clean Ge(001)-2×1, reaction GeH3CH3(g) → GeH2CH3* + H* (dissociative adsorption) at the two atoms of one dimer (bare Ge and bare Ge), 2.56 nm² cell; r2SCAN+rVV10; Ge-Ge distance at the transition state (a bond that the reaction forms): 2.89 Å; H-Ge distance at the transition state (a bond that the reaction forms): 1.66 Å; Ge-H distance at the transition state (a bond that the reaction breaks): 1.88 Å; lower bound on the transition state's imaginary frequency: 252 cm-1